Simulation summary

crystal; symmetry; case; method; E_surf [J/m^2]
AlZn2Ti2; Cmmm, #65; (041) facet; r2SCAN meta-GGA; 1.67
Ca3SiO4Cl2; P2_1/c, #14; (010) facet; r2SCAN meta-GGA; 0.59